| Crystal | Theory | Molybdenum-iodine distance in the activated complex (bond being broken) [Å] | Magnitude of the imaginary frequency at the transition state in the rigid-slab approximation [1/cm] | net Bader charge on the adsorbate in the activated complex [e] | Zero-point vibrational energy correction to the forward reaction barrier [eV] |
|---|---|---|---|---|---|
| MoI2* → MoI* + I* on the Si-terminated tetragonal MoSi2(112) surface | rev-vdW-DF2 | 3.79 | 20 | -0.51 | -0.01 |
| I loss from adsorbed MoNI to give MoN* and I* on β-Mo2N(001) with Mo/N termination | rev-vdW-DF2 | 3.54 | 27 | -0.82 | -0.01 |
| MoOI2(ads) → MoOI(ads) + I(ads) on the Mo(111) surface | rev-vdW-DF2 | 4.25 | 32 | -1.33 | -0.01 |
| elementary step *MoI → *Mo + *I on the Si-terminated (110) surface of Mo3Si | rev-vdW-DF2 | 3.90 | 40 | -0.22 | -0.01 |